First-principles data

## MgPtPd$_4$ [Cmmm, orthorhombic], (100) surface plane, slab thickness = 7.8 Å
EAM (force field) results
E$_{surf}$: 1.35 J m-2

## Ti4CoAg [P4/mmm], (101) surface, 11.3 Å film
r²SCAN results
work function φ: 3.37 eV

## La$_3$Pd$_2$Ag [R-3c, rhombohedral], (11-20) surface plane, slab thickness = 3.8 Å
r²SCAN results
remark: doubtful: the cell's symmetry or starting geometry may have kept it from a lower structure
geometric slab thickness excluding atomic radii: 2.276 Å

## MoRh4Pt4 [I4/mmm]
MS-B86bl results
remark: doubtful: it includes the strain energy of another functional's geometry
heat of formation: -0.21 eV atom⁻¹

## RhCo [P-3m1, trigonal], (10-10) surface plane, slab thickness = 6.8 Å
HSE results
remark: doubtful: the cells may be in different spin or electronic states, so their differences needn't come from the stated change
net spin moment: 1.52 μB per atom

## Ag$_2$SbS$_3$ [Imm2, orthorhombic], (010) surface plane, slab thickness = 11.8 Å
PBEsol+D3(BJ) results
remark: doubtful
work function φ: 5.41 eV

## MnIr5 [Cmmm], (010) surface, 11.4 Å film
GGA-PBEsol results
E$_{surf}$: 3.16 J m-2

## Ti2Rh [I4/mmm], Sb substituting for Ti, 5.56% Sb
r²SCAN results
electronic density of states near the Fermi level (within about 0.4 eV): 0.596 states/eV per atom

## InTeS$_2$ [R-3m, rhombohedral], (10-10) surface plane, slab thickness = 5.4 Å
optB86b-vdW results
remark: doubtful
electronic density of states near the Fermi level (within about 0.2 eV): 0.458 states/eV per atom

## WRu6Al5 [Cmmm], (010) surface, 6.3 Å film
r²SCAN results
calculated bandgap: 0.00 eV

## HgZn$_4$S$_3$Te$_2$ [R3m, rhombohedral]
SevenNet-l3i5 (machine-learned potential) results
bulk modulus B$_0$: 52 GPa

## Pd$_8$Sn [I4/mmm, tetragonal], (110) surface plane, slab thickness = 5.9 Å
vdW-DF-C09 results
work function φ: 5.04 eV